DFT results

Formula, System, Theory, Remark, Core-level Hf 4f7/2 binding-energy shift (relative to Hf bonded to 3 N and 5 C in gaseous HfCp(NMe2)3) [eV], Initial-state part of the Hf 4f7/2 shift (relative to Hf bonded to 3 N and 5 C in gaseous HfCp(NMe2)3) [eV], Final-state (screening) part of the Hf 4f7/2 shift (relative to Hf bonded to 3 N and 5 C in gaseous HfCp(NMe2)3) [eV]
amorphous HfO2 with 6.7 OH per nm², "Hf atom (in C7H11HfN; bonded to N and 5 C, and to 3 O of the surface) of the adsorbed product of the step O-H* + O-Hf(C5H5)(NMe2)2* → (O)2Hf(C5H5)(NMe2)* + HNMe2 (earlier: HfCp(NMe2)3 binds at O-H and loses NMe2 as HNMe2), coverage 0.84 per nm²", r2SCAN ΔSCF on r2SCAN+rVV10 geometries, "not checked against measurements; one small patch, and a learned potential made the glass; the product may have lower forms; less sure for a transition metal in a compound", 0.13, 0.82, -0.69